crystal; case; theory; remark; result
reaction of [Fe(H2O)6]³⁺ with C3H3N2⁻ in water to give [Fe(C3H4N2)(OH)(H2O)4]²⁺ and H2O; ligand, in any protonation state: imidazole; r2SCAN-D4/SMD//B3LYP-D4 with no outer waters; "the same calculation in ωB97M-V/SMD missed its lab check; the method's mean absolute error on like measurements is 8.8 log units"; log10 of the association constant at 25 °C 31.7
the aqueous equilibrium [Co(H2O)6]³⁺ + C2H3N3 ⇌ [Co(C2H3N3)(H2O)5]³⁺ + H2O; ligand, in any protonation state: 1,2,4-triazole; r2SCAN-D4/SMD//B3LYP-D4 with 12 explicit outer waters; "the same calculation in ωB97M-V/SMD missed its lab check; the method's mean absolute error on like measurements is 1.9 log units"; log10 of the association constant at 25 °C 6.7
aqueous-phase ligand exchange [Mg(H2O)6]²⁺ + C2H3O2⁻ → [Mg(C2H3O2)(H2O)5]⁺ + H2O; ligand, in any protonation state: acetate; PBE0-D3(BJ)/SMD//B3LYP-D4 with no outer waters; "the same calculation in ωB97M-V/SMD missed its lab check; the method's mean absolute error on like measurements is 8.8 log units"; log10 of the association constant at 25 °C 6.6
reaction [Co(C2H4NO2)(H2O)4]⁺ + C2H4NO2⁻ ⇌ [Co(C2H4NO2)2(H2O)2] + 2 H2O in aqueous solution; ligand, in any protonation state: glycinate; ωB97M-V/SMD//B3LYP-D4 with 12 explicit outer waters; "this method missed its lab check; the method's mean absolute error on like measurements is 1.8 log units"; "log10 of the association constant at 25 °C 5.4; standard molar Gibbs energy of reaction at 25 °C -30.7 kJ/mol"
anation of [ZrCl3(H2O)4]⁺ by Cl⁻ to form [ZrCl4(H2O)2] + 2 H2O in aqueous medium; -; ωB97M-V/SMD//B3LYP-D4 with 12 explicit outer waters; "this method missed its lab check; the method's mean absolute error on like measurements is 1.8 log units"; "log10 of the association constant at 25 °C -6.5; standard molar Gibbs energy of reaction at 25 °C 37.3 kJ/mol"
aqueous-phase ligand exchange [Ga(H3SiO4)(H2O)5]²⁺ + H3SiO4⁻ → [Ga(H3SiO4)2(H2O)4]⁺ + H2O; ligand, in any protonation state: silicate; ωB97M-V/SMD//B3LYP-D4 with no outer waters; "this method missed its lab check; the method's mean absolute error on like measurements is 8.1 log units"; "log10 of the association constant at 25 °C 16.7; standard molar Gibbs energy of reaction at 25 °C -95.2 kJ/mol"
complexation equilibrium [Hg(H2O)6]²⁺ + SO4²⁻ ⇌ [Hg(SO4)(H2O)5] + H2O in water; ligand, in any protonation state: sulfate; ωB97M-V/SMD//B3LYP-D4 with 12 explicit outer waters; "this method missed its lab check; the method's mean absolute error on like measurements is 1.8 log units"; "log10 of the association constant at 25 °C 2.3; standard molar Gibbs energy of reaction at 25 °C -12.9 kJ/mol"
C6H5N3 binding to [Mn(H2O)6]²⁺ in water (giving [Mn(C6H5N3)(H2O)5]²⁺ + H2O); ligand, in any protonation state: benzotriazole; ωB97M-V/SMD//B3LYP-D4 with 12 explicit outer waters; "this method missed its lab check; the method's mean absolute error on like measurements is 1.8 log units"; "log10 of the association constant at 25 °C 0.2; standard molar Gibbs energy of reaction at 25 °C -1.4 kJ/mol"
the aqueous equilibrium [Au(H2O)2]⁺ + SO4²⁻ ⇌ [Au(SO4)(H2O)]⁻ + H2O; ligand, in any protonation state: sulfate; ωB97M-V/C-PCM//B3LYP-D4 with no outer waters; the same calculation in ωB97M-V/SMD missed its lab check; log10 of the association constant at 25 °C 13.7
aqueous equilibrium [TeCl5]⁻ + Cl⁻ ⇌ [TeCl6]²⁻; -; LC-ωPBE-D3(BJ)/SMD//B3LYP-D4 with no outer waters; "the same calculation in ωB97M-V/SMD missed its lab check; the method's mean absolute error on like measurements is 8.8 log units"; log10 of the association constant at 25 °C 3.5
[In(H2O)6]3+ + C6H15NO3 = [In(C6H15NO3)(H2O)3]3+ + 3 H2O (aqueous); ligand, in any protonation state: triethanolamine; ωB97M-V/C-PCM//B3LYP-D4 with no outer waters; the same calculation in ωB97M-V/SMD missed its lab check; log10 of the association constant at 25 °C 17.0
displacement of one H2O from aqueous [Fe(H2O)6]³⁺ by Cl⁻ to form [FeCl(H2O)5]²⁺; -; PBE0-D3(BJ)/SMD//B3LYP-D4 with no outer waters; "the same calculation in ωB97M-V/SMD missed its lab check; the method's mean absolute error on like measurements is 8.8 log units"; log10 of the association constant at 25 °C 15.8
[InCl3(H2O)3] + Cl⁻ = [InCl4(H2O)2]⁻ + H2O in water; -; DLPNO-CCSD(T)/CBS//B3LYP-D4 plus ωB97M-V/SMD solvation with no outer waters; "the same calculation in ωB97M-V/SMD missed its lab check; the method's mean absolute error on like measurements is 9.5 log units"; log10 of the association constant at 25 °C 8.8
the aqueous equilibrium [FeCl2(H2O)4]⁺ + Cl⁻ ⇌ [FeCl3(H2O)3] + H2O; -; ωB97M-V/SMD//B3LYP-D4 with 12 explicit outer waters; "this method missed its lab check; the method's mean absolute error on like measurements is 1.8 log units"; "log10 of the association constant at 25 °C 2.1; standard molar Gibbs energy of reaction at 25 °C -12.0 kJ/mol"
the aqueous equilibrium [Ni(H2O)6]²⁺ + C4H2O4²⁻ ⇌ [Ni(C4H2O4)(H2O)5] + H2O; ligand, in any protonation state: maleate; r2SCAN-D4/SMD//B3LYP-D4 with no outer waters; "the same calculation in ωB97M-V/SMD missed its lab check; the method's mean absolute error on like measurements is 8.8 log units"; log10 of the association constant at 25 °C 14.0
ligand exchange in water ([Ru(NO3)2(H2O)4]⁺ + NO3⁻ ⇄ [Ru(NO3)3(H2O)3] + H2O); ligand, in any protonation state: nitrate; PBE0-D3(BJ)/SMD//B3LYP-D4 with 12 explicit outer waters; "the same calculation in ωB97M-V/SMD missed its lab check; the method's mean absolute error on like measurements is 2.2 log units"; log10 of the association constant at 25 °C 2.6